Within r²SCAN, an In atom (with a share of the trapped electrons; neighbours O at 2.16, 2.17, 2.24 and 2.31 Å; nearest metal Ga at 2.94 Å; 1.8 Å from the defect) at an O vacancy holding one H (charge -1; as H on metal; the missing O was bonded to 1 In and 2 Ga; nearest metals In at 1.8 Å, Ga at 1.8 Å, Ga at 2.4 Å, Ga at 3.2 Å and Ga at 3.3 Å) in amorphous In-Ga-Zn oxide (In:Ga:Zn = 1:4:1) (remark: a learned potential made the glass; metals trap two of the electrons, and in HSE06 such forms are almost never as stable as charge +1) is found to have an excess s-electron population in the atomic sphere over that of the same atom in the absence of the defect of 0.12. Within r²SCAN, a Ga atom (with a share of the trapped electrons; neighbours O at 1.87, 1.99, 2.02 and 2.02 Å; nearest metal In at 2.96 Å; 1.79 Å from the defect) at an O vacancy (charge 0; the missing O was bonded to 3 In and 1 Ga; nearest metals Ga at 1.8 Å, In at 2.0 Å, In at 2.0 Å, In at 2.8 Å and In at 3.6 Å) in amorphous indium-gallium oxide (1:2 In:Ga) (remark: a learned potential made the glass) is found to have an excess s-electron population in the atomic sphere over that of the same atom in the absence of the defect of 0.06. Within r²SCAN, a Zn atom (with a share of the trapped electrons; neighbours O at 1.99, 2.13 and 2.15 Å; H at 2.20 Å; nearest metal Zn at 2.53 Å; 1.63 Å from the defect) at an O vacancy holding one H (charge -1; as H on metal; the missing O was bonded to 1 In, 1 Ga and 2 Zn; nearest metals Zn at 1.6 Å, Zn at 1.8 Å, Ga at 2.2 Å, In at 2.3 Å and Zn at 2.6 Å) in amorphous In-Ga-Zn oxide (In:Ga:Zn = 1:3:6) (remark: a learned potential made the glass; it may ionize in a larger cell; metals trap two of the electrons, and in HSE06 such forms are almost never as stable as charge +1) is found to have an excess s-electron population in the atomic sphere over that of the same atom in the absence of the defect of 0.07. A Zn atom (with a share of the trapped electrons; neighbours O at 1.93, 1.95 and 1.98 Å; nearest metal Ga at 2.47 Å; 1.49 Å from the defect) at an O vacancy (charge 0; the missing O was bonded to 2 Ga and 1 Zn; nearest metals Zn at 1.5 Å, Ga at 1.8 Å, Ga at 2.1 Å, Zn at 3.1 Å and Zn at 3.3 Å) in a-In–Ga–Zn–O with cation ratio In:Ga:Zn = 1:1:2 was studied in r²SCAN (remark: a learned potential made the glass; includes a lasting rearrangement of the glass), where its excess s-electron population in the atomic sphere over that of the same atom in the absence of the defect equals 0.07. A Ga atom (with a share of the trapped electrons; neighbours O at 1.92, 1.94 and 1.96 Å; nearest metal In at 2.70 Å; 2.84 Å from the defect) at an O vacancy holding one H (charge -1; as H on metal; the missing O was bonded to 1 In and 2 Ga; nearest metals Ga at 1.8 Å, In at 2.4 Å, Ga at 2.8 Å, In at 3.4 Å and Ga at 3.5 Å) in a-In–Ga–Zn–O with cation ratio In:Ga:Zn = 3:2:1 was studied in r²SCAN (remark: a learned potential made the glass; it may ionize in a larger cell; metals trap two of the electrons, and in HSE06 such forms are almost never as stable as charge +1), where its excess s-electron population in the atomic sphere over that of the same atom in the absence of the defect equals 0.13. Within r²SCAN, a Ga atom (with a share of the trapped electrons; neighbours O at 1.84, 1.89 and 1.94 Å; nearest metal Ga at 2.47 Å; 4.33 Å from the defect) at interstitial H (charge -1; as a hydroxyl; nearest metals Zn at 2.4 Å, Zn at 2.5 Å, Ga at 2.6 Å, Zn at 2.7 Å and Ga at 2.9 Å) in amorphous Ga-Zn oxide (Ga:Zn = 1:1) (remark: a learned potential made the glass; metals trap two of the electrons) is found to have an excess s-electron population in the atomic sphere over that of the same atom in the absence of the defect of 0.10. Within r²SCAN, a Ga atom (with a share of the trapped electrons; neighbours O at 1.94, 2.00, 2.01 and 2.20 Å; nearest metal Ga at 2.54 Å; 3.38 Å from the defect) at interstitial H (charge -1; as a hydroxyl; nearest metals Ga at 2.4 Å, Ga at 2.5 Å, Ga at 2.5 Å, Ga at 2.7 Å and Ga at 2.8 Å) in amorphous indium-gallium oxide (1:5 In:Ga) (remark: a learned potential made the glass; metals trap two of the electrons, and in HSE06 such forms are almost never as stable as charge +1) is found to have an excess s-electron population in the atomic sphere over that of the same atom in the absence of the defect of 0.08. Within r²SCAN, a Ga atom (with a share of the trapped electrons; neighbours O at 1.82, 1.95 and 2.02 Å; nearest metal Ga at 2.49 Å; 2.31 Å from the defect) at an O vacancy holding one H (charge -1; as H on metal; the missing O was bonded to 2 In and 2 Ga; nearest metals In at 1.9 Å, Ga at 2.1 Å, In at 2.2 Å, Ga at 2.3 Å and Ga at 3.4 Å) in amorphous indium-gallium oxide (2:1 In:Ga) (remark: a learned potential made the glass; it may ionize in a larger cell; metals trap two of the electrons, and in HSE06 such forms are almost never as stable as charge +1; includes a lasting rearrangement of the glass) is found to have an excess s-electron population in the atomic sphere over that of the same atom in the absence of the defect of 0.19. Within r²SCAN, an In atom (with a share of the trapped electrons; neighbours O at 2.10, 2.32, 2.35, 2.39 and 2.47 Å; nearest metal Zn at 2.72 Å; 2.86 Å from the defect) at interstitial H (charge -1; as a hydroxyl; nearest metals Zn at 2.6 Å, In at 2.7 Å, Ga at 2.8 Å, In at 2.9 Å and In at 2.9 Å) in a-In–Ga–Zn–O with cation ratio In:Ga:Zn = 5:1:6 (remark: a learned potential made the glass; it may ionize in a larger cell; metals trap two of the electrons, and in HSE06 such forms are almost never as stable as charge +1) is found to have an excess s-electron population in the atomic sphere over that of the same atom in the absence of the defect of 0.18. An In atom (with a share of the trapped electrons; neighbours O at 2.06, 2.14 and 2.16 Å; nearest metal Ga at 2.66 Å; 1.77 Å from the defect) at an O vacancy with one H 2.3 Å away (charge -1; as H on metal; the missing O was bonded to 1 In, 1 Ga and 1 Zn; the metals nearest to the vacant site are Ga at 1.6 Å, In at 1.8 Å, Zn at 2.6 Å, Zn at 2.9 Å and Ga at 3.4 Å) in a-In–Ga–Zn–O with cation ratio In:Ga:Zn = 2:1:1 was studied in r²SCAN (remark: a learned potential made the glass; metals trap two of the electrons, and in HSE06 such forms are almost never as stable as charge +1), where its excess s-electron population in the atomic sphere over that of the same atom in the absence of the defect equals 0.08. Within r²SCAN, an In atom (with a share of the trapped electrons; neighbours O at 2.08, 2.11 and 2.27 Å; nearest metal Ga at 2.65 Å; 1.47 Å from the defect) at an O vacancy with one H 3.3 Å away (charge -1; as H on metal; the missing O was bonded to 1 In and 2 Ga; the metals nearest to the vacant site are In at 1.5 Å, Ga at 1.7 Å, Ga at 2.7 Å, Ga at 3.5 Å and In at 3.7 Å) in amorphous indium-gallium oxide (1:1 In:Ga) (remark: a learned potential made the glass; metals trap two of the electrons, and in HSE06 such forms are almost never as stable as charge +1) is found to have an excess s-electron population in the atomic sphere over that of the same atom in the absence of the defect of 0.19. A Ga atom (with a share of the trapped electrons; neighbours O at 1.84, 1.92 and 1.93 Å; nearest metal In at 2.75 Å; 1.98 Å from the defect) at an O vacancy (charge 0; the missing O was bonded to 1 In, 1 Ga and 1 Zn; nearest metals In at 1.8 Å, Ga at 2.0 Å, Zn at 2.2 Å, In at 3.3 Å and In at 3.5 Å) in amorphous In-Ga-Zn oxide (In:Ga:Zn = 2:3:1) was studied in r²SCAN (remark: a learned potential made the glass; includes a lasting rearrangement of the glass), where its excess s-electron population in the atomic sphere over that of the same atom in the absence of the defect equals 0.11.